Simulation summary

1. monoclinic Al$_6$Cu$_2$Ir$_5$Co [Pm]: PBEsol average distance from Co to its 12 nearest neighbors 2.662 angstrom, average distance from Ir to its 12 nearest neighbors 2.679 angstrom
2. monoclinic Ni$_6$Pt$_4$CoFe$_3$ [Pm]: PBEsol average distance from Co to its 12 nearest neighbors 2.581 angstrom, average distance from Fe to its 12 nearest neighbors 2.588 angstrom
3. monoclinic Cu$_6$Ag$_6$Ru$_3$Co [Pm]: PBEsol average distance from Co to its 12 nearest neighbors 2.670 angstrom, average distance from Ru to its 12 nearest neighbors 2.693 angstrom
4. orthorhombic Rh$_3$CoNb$_4$ [Fmm2]: r²SCAN average distance from Co to its 12 nearest neighbors 2.783 angstrom
5. orthorhombic Ni$_2$Co$_4$PdPt$_5$ [Imm2]: r²SCAN (remark: doubtful: the run may have ended in a false, metastable or unconverged electronic or spin state) average distance from Co to its 12 nearest neighbors 2.660 angstrom
6. orthorhombic CoAlIr$_4$Pt$_6$ [Amm2]: r²SCAN (remark: not the ground state) average distance from Co to its 12 nearest neighbors 2.716 angstrom
7. CoCu3Ni [Cm]: r²SCAN average distance from Co to its 12 nearest neighbors 2.516 angstrom, average distance from Cu to its 12 nearest neighbors 2.519 angstrom